First-principles data

ωB97X-D3(BJ) predicts that gaseous Mo(iPr)F5⁻ (doublet, anion of: pentafluoro(isopropyl)molybdenum) has a Mo partial atomic charge (Hirshfeld) of 0.84 e, a q_Hirshfeld(iPr) of -0.32 e, a lowest F Hirshfeld atomic charge of -0.35 e, a highest Hirshfeld charge on any F atom of -0.27 e, a Hirshfeld atomic spin population of molybdenum of 0.83 and a Hirshfeld spin population on the isopropyl ligand of 0.01.